Calculated properties

Task: estimate the PBEsol result for Cu diffusion in bulk fcc Au (remark: the same calculation in r2SCAN missed its lab check).
Answer: migration energy of the substitutional copper–gold vacancy complex 0.64 eV